First-principles data

hexagonal BaPdP (space group P-6m2) by optPBE-vdW (remark: doubtful: it includes the strain energy of another functional's geometry) → enthalpy of formation -1.00 eV/atom
Hf2MoSi2 (space group P4/mbm) by r2SCAN+SOC → enthalpy of formation -0.82 eV/atom
monoclinic BaN3Br (space group P21/m) by MACE-MPA-0 (machine-learned potential) → enthalpy of formation -0.92 eV/atom
tetragonal Zr2Ni2Li (space group P4/mbm) by optPBE-vdW → enthalpy of formation -0.30 eV/atom
monoclinic Sr3CaS2Cl4 (space group Pm) by HSE06+D3(BJ) → enthalpy of formation -2.65 eV/atom
orthorhombic Sc4SnGeN (space group Cmcm) by DFT (PBEsol) → enthalpy of formation -1.14 eV/atom
monoclinic Pd2Au2Cu (space group C2/m) by AM05 (remark: doubtful: it includes the strain energy of another functional's geometry) → enthalpy of formation -0.09 eV/atom
rhombohedral ScPdCuNi3 (space group R3m) by optPBE-vdW → enthalpy of formation -0.39 eV/atom